compound & space group & functional & result \\
\hline
Hg2STe & I-42d & r2SCAN+rVV10 & mean Bader basin volume V_Bader of Hg 27.4 Å^3; mean Bader basin volume V_Bader of Te 38.1 Å^3; mean Bader basin volume V_Bader of S 26.5 Å^3 \\
Ti4SnSiC2 & P-6m2 & r²SCAN & mean Bader basin volume V_Bader of Ti 9.5 Å^3; mean Bader basin volume V_Bader of Sn 25.2 Å^3; mean Bader basin volume V_Bader of Si 21.2 Å^3; mean Bader basin volume V_Bader of C 13.3 Å^3 \\
yttrium silicide (Y11Si10) & I4/mmm & r²SCAN & mean Bader basin volume V_Bader of Y 16.6 Å^3; mean Bader basin volume V_Bader of Si 29.3 Å^3 \\
TiPd2Pt3 intermetallic & Cmmm & r²SCAN & mean Bader basin volume V_Bader of Ti 8.9 Å^3; mean Bader basin volume V_Bader of Pd 14.7 Å^3; mean Bader basin volume V_Bader of Pt 17.2 Å^3 \\
La2Rh3IrSn4 intermetallic & P-4m2 & r²SCAN & mean Bader basin volume V_Bader of La 22.4 Å^3; mean Bader basin volume V_Bader of Rh 22.4 Å^3; mean Bader basin volume V_Bader of Ir 24.4 Å^3; mean Bader basin volume V_Bader of Sn 20.4 Å^3 \\
CoBPO4(OH)2 & P3121 & r2SCAN+U & mean Bader basin volume V_Bader of Co 9.5 Å^3; mean Bader basin volume V_Bader of H 2.0 Å^3; mean Bader basin volume V_Bader of B 1.2 Å^3; mean Bader basin volume V_Bader of P 2.8 Å^3; mean Bader basin volume V_Bader of O 14.2 Å^3 \\
strontium calcium antimonide (Sr3CaSb2) & Immm & r2SCAN+rVV10 & mean Bader basin volume V_Bader of Sr 23.1 Å^3; mean Bader basin volume V_Bader of Ca 18.3 Å^3; mean Bader basin volume V_Bader of Sb 58.3 Å^3 \\
Ba2Ag & Pnma & r²SCAN & mean Bader basin volume V_Bader of Ba 42.4 Å^3; mean Bader basin volume V_Bader of Ag 51.6 Å^3 \\
CsS2Te & P2/c & r2SCAN+rVV10 & mean Bader basin volume V_Bader of Cs 38.9 Å^3; mean Bader basin volume V_Bader of Te 32.6 Å^3; mean Bader basin volume V_Bader of S 35.6 Å^3 \\
NbPdAl2 & P4/mmm & r²SCAN & mean Bader basin volume V_Bader of Nb 18.6 Å^3; mean Bader basin volume V_Bader of Pd 21.7 Å^3; mean Bader basin volume V_Bader of Al 10.7 Å^3 \\
ScTaPt6 intermetallic & P4/mmm & r²SCAN & mean Bader basin volume V_Bader of Sc 9.3 Å^3; mean Bader basin volume V_Bader of Ta 11.6 Å^3; mean Bader basin volume V_Bader of Pt 17.5 Å^3 \\
vanadium tungsten silicide (V5W5Si6) & Cm & r²SCAN & mean Bader basin volume V_Bader of V 10.2 Å^3; mean Bader basin volume V_Bader of W 15.6 Å^3; mean Bader basin volume V_Bader of Si 14.9 Å^3 \\
cesium potassium mercury sulfide (CsKHgS2) & Cmme & r2SCAN+rVV10 & mean Bader basin volume V_Bader of Cs 42.2 Å^3; mean Bader basin volume V_Bader of K 21.2 Å^3; mean Bader basin volume V_Bader of Hg 29.2 Å^3; mean Bader basin volume V_Bader of S 37.3 Å^3 \\
magnesium hafnium tungsten oxide (MgHfWO6) & P4_2nm & r²SCAN & mean Bader basin volume V_Bader of Mg 4.7 Å^3; mean Bader basin volume V_Bader of Hf 9.9 Å^3; mean Bader basin volume V_Bader of W 8.5 Å^3; mean Bader basin volume V_Bader of O 13.4 Å^3 \\
lanthanum manganese oxide (LaMnO4) & I4_1/amd & r2SCAN+U & mean Bader basin volume V_Bader of La 17.8 Å^3; mean Bader basin volume V_Bader of Mn 7.8 Å^3; mean Bader basin volume V_Bader of O 16.0 Å^3 \\
HfTi2Zn9 intermetallic & R-3m & r²SCAN & mean Bader basin volume V_Bader of Hf 17.0 Å^3; mean Bader basin volume V_Bader of Ti 12.7 Å^3; mean Bader basin volume V_Bader of Zn 15.2 Å^3 \\